InN₄Ti₅ (space group No. 164) was studied in DFT-r2SCAN, where its density equals 5.98 g/cm³, its cohesive energy equals 6.11 eV/atom and its states at Fermi level equals 0.426 per eV per atom.